First-principles data

tin substituting for germanium in a free-standing black-phosphorus-like puckered GeS monolayer by HSE06 (remark: not checked against measurements) => formation energy when neutral (from α-Sn and diamond-structure Ge) -0.33 eV
dissociation step Al(CH3CH(CH2)CH3)3Cl(ad) → Al(CH3CH(CH2)CH3)3(ad) + Cl(ad) on the Al-terminated γ-TiAl(110) slab by rev-vdW-DF2 (remark: this method missed its lab check) => intrinsic activation energy of the surface step, from the adsorbed reactant 0.67 eV
gas-phase dissociative ionization e⁻ + MnCp(NH2) → MnCp⁺ + NH2 + 2 e⁻ by ωB97M-V//ωB97X-D3(BJ) (remark: not checked against measurements) => thermochemical threshold at 0 K 10.00 eV
gas-phase reaction WOI3 → WI3 + O by a collision-limit estimate on ωB97M(2)//PBE0-D3(BJ) with Lindemann falloff (remark: not checked against measurements) => log₁₀ k_ub (s⁻¹), upper bound at T = 300 °C and p(N2) = 100 Pa -47.6
gas-phase reaction Al(EtCp)Cl2 → AlHCl2 + cyclo[C(CHCH3)CHCHCHCH] by CCSD(T)//PBE0-D3(BJ) (remark: the same calculation in ωB97M-V missed its lab check on main-group barriers; a bond opens before this saddle, over an unknown barrier) => Eyring activation enthalpy at 298 K (single step) 191.3 kJ/mol
clean TiN(100), HfCl4 adsorbed on a full inhibitor layer of 3-hexyne (bound by hexyne → C6H9* + ½ H2; 2.8 per nm²), slab cell with a surface area of 1.78 nm² by r2SCAN+rVV10 (remark: not checked against measurements; its electronic state is in doubt) => molecular E_ads, negative for exothermic adsorption -0.45 eV
amorphous HfO2 MIM capacitor with Ru(0001) electrodes, Hf atom (bonded to 6 O at 2.01 to 2.36 Å and 1 Ru at 2.86 Å; 2.7 Å into the amorphous HfO2 from the electrode's outer plane) in a stack by r2SCAN ΔSCF (remark: atoms' shifts narrowly missed their lab check; one small model of the interface; the stack has a lower, rebuilt form; the oxide's binding energies are probably too high) => Hf 4f binding energy relative to gas-phase HfF4 (solid referenced to the Fermi level, gas to the vacuum level) -9.24 eV
atomic N adsorbed on hydroxylated hexagonal La2O3(0001), with 10.0 OH per nm², adsorbate loading of 0.83 per nm² by r2SCAN+rVV10 (remark: one of several forms of this termination; the surface is metastable, as it has a lower form; a bond of the surface opens) => shortest N-La bond length between adsorbate and surface 2.53 Å, shortest N-O bond length between adsorbate and surface 1.33 Å
hydrogen interstitial defect in a-In-Zn-O, In/Zn = 5/1, mean over samples, Fermi level at the conduction band minimum, against ½H2 by HSE06 (remark: a learned potential made the glass; not checked against measurements) => formation energy E^f[X^q] of the lowest-energy site, q = +1 -1.64 eV, formation energy at the energetically preferred site for net charge -1, taking only the hydride form for the -1 state 0.99 eV
the gas-phase dissociative electron attachment e⁻ + C2H → C2 + H⁻, parent molecule: ethynyl radical by B2GP-PLYP-D3(BJ)//ωB97X-D3(BJ) (remark: not checked against measurements) => thermochemical threshold at 0 K 4.35 eV
otherwise hydrogen-covered silicon (001)-(2×1) surface, reaction Si2H6(g) → SiH3* + SiH3* (dissociative adsorption; SiH3 goes to the As atom and SiH3 to the Si atom) at the two atoms of one dimer (bare Si and bare As), lateral cell area of 2.36 nm² by HSE06-D3(BJ)//r2SCAN+rVV10 (remark: r2SCAN+rVV10 missed its lab check on barriers; its electronic state is in doubt) => reverse activation barrier E_a(rev) 0.80 eV
W(110) (clean surface), reaction WCl5 → WCl4* + Cl* at a full inhibitor layer of acetylacetone (enol) (bound by Hacac → C5H7O2* + ½ H2; 2.7 per nm²), 1.48 nm² supercell, gas pressure 10 Pa by transition-state theory on rev-vdW-DF2//r2SCAN+rVV10 (remark: not checked against measurements; from a constrained structure, not a true saddle; the adsorbed precursor is ionized, so this holds only at about one per cell; the product can fall back, so it assumes a further step that takes 1 s; the top may be a constrained point on the way into the layer; with estimated vibrations) => log10 of the net rate per site in s⁻¹ at 250 °C, ignoring competing reactions -11.3, log10 of the net rate per site in s⁻¹ at 400 °C, ignoring competing reactions -11.9, log10 of the net rate per site in s⁻¹ at 550 °C, ignoring competing reactions -12.2
zinc-blende BP (F-43m), Cu interstitial defect (Cu_i), atoms exchanged with reservoirs of the pure elements by HSE06 (remark: a lower state may be missing; not checked against measurements) => energy of defect formation with the Fermi level at the gap centre 3.98 eV, thermodynamically stable charge state at E_F = E_VBM + E_g/2 1 e, E_f(q = +1, E_F = E_VBM) 3.00 eV
hexagonal gallium nitride GaN (P6_3mc), γ-line for a rigid shift of 1/3[-12-10] on the (10-10) plane, slip plane between atomic planes 1.84 Å apart, p = 10×10²⁰ cm⁻³ by HSE06 on r2SCAN geometries (remark: not checked against measurements) => γ_us (normal relaxation only) 2542 mJ/m²
Ta(HBr)(NH)Br* → Ta(NH)Br* + HBr* on TaN(10-11) (ε phase, N-term.) by optB88-vdW//rev-vdW-DF2 (remark: this method puts whole depositions too far uphill) => energy change of the surface reaction, each species adsorbed on its own -0.42 eV
amorphous Ga-Zn mixed oxide with a molar Ga-to-Zn ratio of 5:1, O atom (bonded to 2 Ga and 1 Zn; to 3 Ga without the defect; 2.82 Å from the defect) at an O vacancy holding one H (charge +1; as H on metal; the missing O was bonded to 2 Ga and 1 Zn; nearest metals Ga at 1.9 Å, Ga at 2.0 Å, Ga at 3.2 Å, Ga at 3.3 Å and Zn at 3.5 Å) by HSE06 on r2SCAN geometries (remark: such values missed their lab check; a learned potential made the glass) => NQCC C_Q for ¹⁷O 5.48 MHz
yttrium-doped tetragonal HfO2 (space group P42/nmc) with Y on 6.25% of its cation sites and compensating vacancies on 1.56% of its O sites, in-plane cell vectors of the polar phase's (111) plane scaled by -3% biaxial strain, own orientation of lowest energy, one special quasi-random Hf30Y2O63 cell by r2SCAN+rVV10 (remark: not checked against measurements; the tetragonal cell is distorted, and is tetragonal only on average) => ε_∞ (mean) 4.55
Co(CO)3(NO) adsorbed on a bare RuAl(110) slab, coverage 1.00 per nm², reacted: split into CoC2NO3 (on Al and Ru) and CO (on Ru), 1 Co-C bond opened by r2SCAN+rVV10 (remark: this method missed its lab check; other products may be lower) => energy of reactive adsorption from the gas phase, negative for exothermic adsorption -4.69 eV
gadolinium substituted on the hafnium site at the 180° domain wall on (100) in ferroelectric Pca2_1 HfO2, unflipped tetragonal distortion, zero polar-layer shift across the wall, q = -1, defect at x = 0, y = 0, z = 0 of the nonpolar parent cell, areal density 1/(51 Å²) on the wall by HSE06 on r2SCAN+rVV10 geometries (remark: not checked against measurements; the fixed cell favours places midway through a step; uncorrected for its images' field, which can attract the wall) => defect–domain-wall binding energy (positive = attractive) 0.096 eV
aminated monoclinic HfO2(001), with 3.8 bridging NH2 and 3.8 bridging OH per nm², C atom (in C3H9Si; bonded to 3 H and Si; one of 3 alike) of reacted SiMe3Cl (split into C3H9Si (on N) and Cl (on Hf)), coverage 0.95 per nm² by PBEsol ΔSCF on r2SCAN+rVV10 geometries (remark: its lab check passed, but had no case like this; the surface is metastable, as it has a lower form; other products may be lower) => C 1s BE (vs. E_vac of the adsorbate-free surface, one-point calibration to experiment) 289.09 eV
Mn + Sb system (two neutral atoms in free space), most stable electronic state found, E = 0 for the dissociated atoms by scalar-relativistic PBE0 (remark: not checked against measurements) => interaction energy at a separation of 0.7 Å 625.5 eV, interaction energy at a separation of 0.8 Å 387.5 eV, interaction energy at a separation of 0.9 Å 251.1 eV, interaction energy at a separation of 1 Å 164.9 eV, interaction energy at a separation of 1.1 Å 108.3 eV, interaction energy at a separation of 1.2 Å 70.75 eV
H:Si0.5Ge0.5(100)-2×1 (two H per dimer, one on each atom), reaction Si-H* + ZnEt2 → Si-ZnEt* + C2H6 (ligand exchange on a hydrogen-ended surface), lateral cell area of 1.22 nm² by transition-state theory on r2SCAN+rVV10 (remark: not checked against measurements; one random arrangement of the alloy) => log10(k/s⁻¹) from the adsorbed state at 100 °C -4.4, log10(k/s⁻¹) from the adsorbed state at 200 °C -0.7, log10(k/s⁻¹) from the adsorbed state at 300 °C 1.7, log10(k/s⁻¹) from the adsorbed state at 400 °C 3.4
cubic intermetallic RhAl (Pm-3m), Pd substituting for Rh at the (110) antiphase boundary, shift vector 1/2[1-11], laterally offset from the ideal fault structure by r2SCAN (remark: not checked against measurements) => E_seg at the site nearest the fault plane, negative for binding -0.713 eV
the aqueous cleavage of the Si-F bond of Si(OH)3-F by water (helped by HF), 3 further explicit waters, etchant at 1 mol/L, associative path by PBE0-D3(BJ)/SMD//B3LYP-D4 (remark: this method missed its lab check; the change with temperature is unreliable) => base-10 logarithm of the per-bond Eyring rate in s⁻¹ at 80 °C and an etchant concentration of 1 mol L⁻¹ 0.0
zinc oxide ZnO, Zn-site Ni complexed with a Zn monovacancy (NiZn–VZn), ground-state configuration along the migration path by HSE06 (remark: a rival form or path lies close; not checked against measurements) => relaxation volume (charge state -2, electron reservoir at the VBM) 2.3 Å3, Ω_rel for q = -2 with E_F at the conduction-band minimum -2.9 Å3
silicon (space group Fd-3m) substitutionally doped with nitrogen to 9.2×10²⁰ atoms/cm³ (1.85 atomic percent), neutral dopants in a periodic supercell, lattice constants fixed at the undoped r2SCAN values, 3m site symmetry, without SOC by TASK on r2SCAN geometries (remark: not checked against measurements; another form is close in energy, and other methods may prefer it) => doping-induced valence band edge shift (aligned at the host cores) -0.037 eV, spectral weight retained by the valence band edge 88 %, projection of the VBM state onto N 2.1 %, exchange splitting of the valence band maximum (minority minus majority spin) -0.003 eV, doping-induced conduction band edge shift (aligned at the host cores) 0.004 eV, conduction-band-edge spectral weight after doping 70 %
Cl atom loss from gas-phase SiHFClI⁻ to give SiHFI⁻ by ωB97M-V//ωB97X-D3(BJ) (remark: not checked against measurements) => ΔE of dissociation at 0 K 3.09 eV
amorphous InGaZnO4 of low density (4.75 g/cm³), O atom (bonded to 2 Ga and 1 Zn; 2.88 Å from the defect) at interstitial H (charge -1; as a hydroxyl; nearest metals Zn at 2.6 Å, Zn at 2.6 Å, In at 2.7 Å, Ga at 2.8 Å and Ga at 3.1 Å) by r2SCAN (remark: such values missed their lab check; a learned potential made the glass; metals trap two of the electrons, and in HSE06 such forms are almost never as stable as charge +1) => NQCC C_Q for ¹⁷O -4.73 MHz, asymmetry parameter η of the electric field gradient tensor 0.59
Pca2_1 ZrO2 (001) slab in vacuum (6 cation layers), polar axis [001], substitutions of 2 Cl for one O, 1 per side per 27 Å², surfaces named by the polarization before relaxation by r2SCAN+rVV10 (remark: not checked against measurements; the film left that phase as it relaxed, and what it became depends on the search) => average bond length d_avg in cation layer 1 counted from the face on the positive side of the polarization 2.221 Å, average bond length d_avg in cation layer 2 counted from the face on the positive side of the polarization 2.145 Å, average bond length d_avg in cation layer 3 counted from the face on the positive side of the polarization 2.147 Å, average bond length d_avg in cation layer 4 counted from the face on the positive side of the polarization 2.147 Å, average bond length d_avg in cation layer 5 counted from the face on the positive side of the polarization 2.145 Å, average bond length d_avg in cation layer 6 counted from the face on the positive side of the polarization 2.221 Å
the gas-phase ion-pair formation e⁻ + Co(CO)(NO)(PH3) → Co(NO)(PH3)⁻ + CO⁺ + e⁻ by PBE0-D3(BJ)//ωB97X-D3(BJ) (remark: not checked against measurements) => thermochemical threshold at 0 K 14.99 eV
gas-phase dissociative ionization e⁻ + YH(OEt)2 → Y(OEt)2⁺ + H + 2 e⁻ by PBE0-D3(BJ)//ωB97X-D3(BJ) (remark: not checked against measurements) => thermochemical threshold at 0 K 8.13 eV
bare Ru(0001) slab, surface Ru atom (bonded to 9 Ru, and to N of the adsorbate; 0.1 Å above the adsorbate-free surface's top heavy atom; one of 2 alike) beside the adsorbed product of the step Hf(NMe2)4 → Hf(NMe2)3* + NMe2*, coverage = 0.99/nm2 by r2SCAN+rVV10 (remark: the product may have lower forms) => minimum Ru–Ru bond length 2.58 Å, Ru-Ru bond length (max) 2.81 Å, r(Ru_surf–N_ads) 2.21 Å